DFT results

Calculations on tetragonal intermetallic V4FeCo5Al2 (space group I4/mmm) with GGA-PBEsol yield a calculated energy gap of 0.0 eV.

With GGA-PBEsol, we obtain for monoclinic intermetallic CoCu5 (space group C2/m) a calculated energy gap of 0.0 eV.

With M06, we obtain for hexagonal-diamond Ge (-2% [1-100] uniaxial strain) a calculated energy gap of 0.8 eV.

With WC, we obtain for AuCuGa2O4 (space group P-6m2) a calculated energy gap of 0.2 eV.